Calculated properties

r2SCAN, for the best-conducting or the mean polarisation run on HfTaC2 (R-3m, No. 166) (remark: above a zero of ε1 at 1.97 eV that is too damped to count) finished: energy of the lowest plasmon for the best-conducting or the mean polarisation = 22.50 eV
Boltzmann equation in r2SCAN+U run on CuTa2O6 (Pbcn), temperature: 300 finished: mean width of the phonons, as a share of their frequency, in r2SCAN+U at 300 K = 1.6 %, share of the lattice thermal conductivity that is tunnelling between modes at 300 K by the Boltzmann equation in r2SCAN+U = 9.72 %